SnSi2Ge3 [I-4m2], (100) surface, 6.1 Å film, hydrogen-capped; PBE0@PBE; calculated minimum vertical band gap: 2.385 eV